| compound | space group | case | functional | remark | VBM depth below vacuum [eV] | experimental value |
|---|---|---|---|---|---|---|
| alpha-GeTe | R3m | (11-20) surface, 6.3 Å film | DFT-PBE | - | 4.95 | - |
| (010) CaC<sub>2</sub>-II surface | - | 4.1 Å thin film | HSE06@PBE | - | 6.73 | - |
| MgCdZn3S5 | R3m | (11-20) surface, 3.8 Å film | DFT-r2SCAN | - | 6.28 | - |
| (10-10) wurtzite AlN surface | P6<sub>3</sub>mc | 5.4 Å thin film | PBE+D3(BJ) | - | 5.62 | AlN (P63mc): ionisation energy = 9.5 eV (air-exposed epitaxial film, unchanged after sputter and anneal, synchrotron ARUPS) |
| In<sub>2</sub>Ga<sub>2</sub>Te<sub>2</sub>SeS | - | atomically thin sheet | DFT-PBEsol | - | 5.53 | - |
| (0001) alpha-Ga<sub>2</sub>O<sub>3</sub> surface | R-3c | 9.0 Å thin film | DFT-PBEsol | - | 6.94 | - |
| wurtzite GaN | P63mc | (10-10) surface, 8.4 Å film | DFT-PBE | - | 5.65 | GaN (P63mc): ionisation energy = 7.5 eV (p-type; sum of electron affinity and band gap) |
| (11-20) Ga<sub>3</sub>As<sub>2</sub>Sb surface | P3m1 | 4.1 Å thin film | optB88-vdW | - | 5.15 | - |
| wurtzite AlP | P63mc | (11-20) surface, 7.8 Å film | DFT-PBE | - | 5.87 | - |
| InGaSSe | R3m | sheet, 1 layer | r2SCAN+D3(BJ) | doubtful | 6.66 | - |
| Ga2AlN3 | Imm2 | (010) surface, 14.2 Å film | DFT-PBE | - | 5.84 | - |
| Mg2AsI | R3m | (11-20) surface, 6.6 Å film | DFT-PBEsol | - | 4.93 | - |
| (010) MgSiAs<sub>2</sub> surface | Pna2<sub>1</sub> | 4.2 Å thin film | HSE06@PBE | - | 5.97 | - |
| Ge2STe | R3m | (11-20) surface, 4.0 Å film | DFT (LDA) | - | 4.98 | - |
| α-cristobalite SiO2 | P43212 | (100) surface, 7.5 Å film | HSE06@PBE | - | 9.40 | SiO2 (amorphous): ionisation energy = 9.4 eV |
| (11-20) PbCdSSe surface | R3m | 4.0 Å thin film | DFT-PBEsol | - | 5.15 | - |
| InSb | - | (110) film, about 9 Å thick | DFT-PBEsol | - | 4.57 | - |
| CuI | P3m1 | sheet, 3 layers | DFT-HSE06 | - | 5.58 | CuI (F-43m): ionisation energy = 6 eV (photoemission threshold) |
| (110) HfSiO<sub>4</sub> surface | F-43m | 11.7 Å thin film | PBE0@PBE | - | 7.20 | - |
| (11-20) LiCrPBr surface | P3m1 | 5.3 Å thin film | DFT-PBE | - | 4.75 | - |
| Pb3SSeTe | P3m1, No. 156 | (11-20) surface plane, film thickness 8.9 Å | DFT-PBE | - | 4.78 | - |
| (11-20) ordered AlAs<sub>0.25</sub>Sb<sub>0.75</sub> surface | R3m | 4.3 Å thin film | DFT-PBEsol | - | 5.28 | - |
| (0001) InGaO<sub>3</sub> surface | R-3 | 9.4 Å thin film | DFT-PBE | - | 6.35 | - |
| (101) MgTaNbO<sub>6</sub> surface | P-42<sub>1</sub>m | 8.4 Å thin film | DFT-PBEsol | - | 7.73 | - |